DFT results

Calculations on Mo3S10TaTi (#8) (wavelength: 633, thickness: 10) with r2SCAN yield a b* value of -4, a CIELAB chroma C*_ab of 5, a solar absorptivity of a planar surface of 68 %, a visible light transmittance of a film 10 nm thick of 45 %, an energy width of the hyperbolic regime of 0.00 eV and a reflectance difference between polarizations at 633 nm of 17 points. Calculations on ThCo2B2 (I4/mmm) (wavelength: 633, thickness: 10) with r2SCAN yield a b* value of 7, a CIELAB chroma C*_ab of 7, a solar absorptivity of a planar surface of 44 %, a visible light transmittance of a film 10 nm thick of 24 %, an energy width of the hyperbolic regime of 0.00 eV and a reflectance difference between polarizations at 633 nm of 6 points. With r2SCAN, we obtain for Chevrel-phase KMo6S8 (wavelength: 633, thickness: 10) a b* value of 2, a CIELAB chroma C*_ab of 3, a solar absorptivity of a planar surface of 65 %, a visible light transmittance of a film 10 nm thick of 34 %, an energy width of the hyperbolic regime of 0.00 eV and a reflectance difference between polarizations at 633 nm of 1 points. Calculations on Al2Cu4Pd (#139) (wavelength: 800, thickness: 10) with PBEsol yield a b* value of 18, a CIELAB chroma C*_ab of 18, a solar absorptivity of a planar surface of 26 %, a visible light transmittance of a film 10 nm thick of 43 %, an energy width of the hyperbolic regime of 0.00 eV and a reflectance difference between polarizations at 800 nm of 5 points. Calculations on Ba2PdTe4 (#71) (wavelength: 633, thickness: 10) with PBEsol yield a b* value of -2, a CIELAB chroma C*_ab of 3, a solar absorptivity of a planar surface of 64 %, a T_vis (10 nm film) of 51 % and an energy width of the hyperbolic regime of 1.07 eV. With PBE, we obtain for BeCu2Zr (#225) (wavelength: 633, thickness: 10) a b* value of -3, a CIELAB chroma C*_ab of 6, a solar absorptivity of a planar surface of 48 %, a T_vis (10 nm film) of 38 % and an energy width of the hyperbolic regime of 0.00 eV. With PBEsol, we obtain for AgLiMg (#107) (wavelength: 350, thickness: 10) a b* value of 16, a CIELAB chroma C*_ab of 16, a solar absorptivity of a planar surface of 17 %, a visible light transmittance of a film 10 nm thick of 48 %, an energy width of the hyperbolic regime of 0.00 eV and a reflectance difference between polarizations at 350 nm of 5 points. Calculations on RhSiSr3 (#129) (wavelength: 633, thickness: 10) with PBEsol yield a b* value of 18, a CIELAB chroma C*_ab of 18, a solar absorptivity of a planar surface of 42 %, a visible light transmittance of a film 10 nm thick of 51 %, an energy width of the hyperbolic regime of 0.00 eV and a reflectance difference between polarizations at 633 nm of 3 points. With PBEsol, we obtain for FO3Ti2 (#123) (wavelength: 633, thickness: 10) a b* value of -2, a CIELAB chroma C*_ab of 38, a solar absorptivity of a planar surface of 54 %, a visible light transmittance of a film 10 nm thick of 89 %, an energy width of the hyperbolic regime of 1.19 eV and a reflectance difference between polarizations at 633 nm of 29 points. With PBEsol, we obtain for SrAu2 (P6/mmm) (wavelength: 633, thickness: 10) a b* value of 21, a CIELAB chroma C*_ab of 23, a solar absorptivity of a planar surface of 45 %, a visible light transmittance of a film 10 nm thick of 49 %, an energy width of the hyperbolic regime of 0.18 eV and a reflectance difference between polarizations at 633 nm of 48 points. With PBEsol, we obtain for MgPd2Y2 (#127) (wavelength: 633, thickness: 10) a b* value of 3, a CIELAB chroma C*_ab of 4, a solar absorptivity of a planar surface of 38 %, a visible light transmittance of a film 10 nm thick of 34 %, an energy width of the hyperbolic regime of 0.00 eV and a reflectance difference between polarizations at 633 nm of 10 points. With PBEsol, we obtain for CuGaMg (#194) (wavelength: 250, thickness: 10) a b* value of -4, a CIELAB chroma C*_ab of 5, a solar absorptivity of a planar surface of 24 %, a visible light transmittance of a film 10 nm thick of 15 %, an energy width of the hyperbolic regime of 0.00 eV and a reflectance difference between polarizations at 250 nm of 2 points. With r2SCAN, we obtain for NbTe4 (P4/mcc) (wavelength: 633, thickness: 10) a b* value of 0.00, a CIELAB chroma C*_ab of 1, a solar absorptivity of a planar surface of 56 %, a visible light transmittance of a film 10 nm thick of 25 %, an energy width of the hyperbolic regime of 0.00 eV and a reflectance difference between polarizations at 633 nm of 17 points. Calculations on AlC2Sc2Ta (#194) (wavelength: 633, thickness: 10) with PBEsol yield a b* value of 2, a CIELAB chroma C*_ab of 5, a solar absorptivity of a planar surface of 44 %, a visible light transmittance of a film 10 nm thick of 34 %, an energy width of the hyperbolic regime of 0.40 eV and a reflectance difference between polarizations at 633 nm of 2 points. With PBEsol, we obtain for Ba4NiAu (Pmc21) (wavelength: 633, thickness: 10) a b* value of 0.00, a CIELAB chroma C*_ab of 1, a solar absorptivity of a planar surface of 42 %, a visible light transmittance of a film 10 nm thick of 37 %, an energy width of the hyperbolic regime of 0.00 eV and a reflectance difference between polarizations at 633 nm of 14 points. Calculations on LiSn2 (#123) (wavelength: 800, thickness: 10) with PBEsol yield a b* value of 1, a CIELAB chroma C*_ab of 1, a solar absorptivity of a planar surface of 15 %, a visible light transmittance of a film 10 nm thick of 23 %, an energy width of the hyperbolic regime of 0.00 eV and a reflectance difference between polarizations at 800 nm of 11 points. Calculations on In3LiMg2 (#51) (wavelength: 250, thickness: 10) with PBEsol yield a b* value of 0.00, a CIELAB chroma C*_ab of 0.00, a solar absorptivity of a planar surface of 15 %, a visible light transmittance of a film 10 nm thick of 19 %, an energy width of the hyperbolic regime of 0.00 eV and a reflectance difference between polarizations at 250 nm of 4 points.